DFT results

Within HSE06 on HSE06+D3(BJ) geometries, a Hf atom (bonded to 5 O at 2.00 to 2.29 Å and 1 Hf at 3.79 Å; 2.0 Å from the defect's centre; 5.5 Å into the amorphous HfO2 from the interface) at an O vacancy (charge 0; 4.2 Å into the amorphous HfO2 from the interface) in a stack of a-HfO2 on monolayer MoS2 (remark: one small model of the interface) is found to have an IAO atomic charge of hafnium in the electronic ground state of 1.25 e.
Within HSE06, a Hf atom (bonded to 6 O at 1.94 to 2.44 Å; 2.0 Å from the defect's centre; 3.4 Å into the amorphous HfO2 from the SiO2/HfO2 interface nearest the channel's upper face) at an O vacancy (charge +2; 3.5 Å into the amorphous HfO2 from the SiO2/HfO2 interface nearest the channel's upper face) in a stack of HfO2/SiO2 on a (110)-oriented silicon substrate (remark: one small model of the interface; includes a wider rearrangement of the stack; atoms move off their sites; the defect has rebonded away from its first site) is found to have an IAO atomic charge of hafnium in the electronic ground state of 1.53 e.
Within HSE06, a Hf atom (bonded to 7 O at 2.06 to 2.30 Å; 1.8 Å from the defect's centre; 3.0 Å into the amorphous HfO2 from the interface) at an O vacancy with added 2 H (charge +2; 1.4 Å into the amorphous HfO2 from the interface) in a stack of Si(001) with an overlayer of HfO2 (remark: one small model of the interface; the passivant doesn't stay bonded at the defect) is found to have an IAO atomic charge of hafnium in the electronic ground state of 1.57 e.